Simulation summary

At the LDA level, AlTaTe4 [P-6m2] shows a volume of 25.9 Å3/atom.